Computed values

According to r2SCAN+rVV10 on r2SCAN geometries, one impact of a neutral 50 eV Ar atom on Cl-Si(100)(2×1) with one Si-Cl bond on each dimer atom (incident at 75° from the normal, on a line that passes 1.52 Å from Cl 1.9 Å above the top and 0.90 Å from Cl 1.9 Å above the top, slab at 0 K, at the moment of the greatest force on the projectile) (remark: not checked against measurements; one trajectory, not a mean) has a potential energy (relative to the slab at rest and the projectile far away) of 5.92 eV.

According to PBEsol on r2SCAN geometries, one impact of a neutral 8 eV He atom on clean W(100) (incident along the normal, on a line that passes 0.42 Å from W at the top and 1.76 Å from W 1.5 Å below the top, slab at 0 K, at the moment of the greatest force on the projectile) (remark: not checked against measurements; one trajectory, not a mean) has a potential energy (relative to the slab at rest and the projectile far away) of 7.02 eV.

At the PBEsol on r2SCAN geometries level, one impact of a neutral 6.8 eV Xe atom on bare Pt(111) (incident at 30° from the normal, on a line that passes 0.97 Å from Pt at the top and 1.60 Å from Pt at the top, slab at 0 K, at the moment of the greatest force on the projectile) (remark: not checked against measurements; one trajectory, not a mean) shows a potential energy (relative to the slab at rest and the projectile far away) of 3.17 eV.

According to PBEsol on r2SCAN geometries, one impact of a neutral 5 eV H atom on bare monoclinic HfO2(-111) (incident along the normal, aimed at a point 0.1 Å from the highest Hf atom, on a line that passes 1.69 Å from O at the top and 0.10 Å from Hf 0.9 Å below the top, slab at 0 K, at the moment of the greatest force on the projectile) (remark: not checked against measurements; one trajectory, not a mean) has a potential energy (relative to the slab at rest and the projectile far away) of 4.73 eV.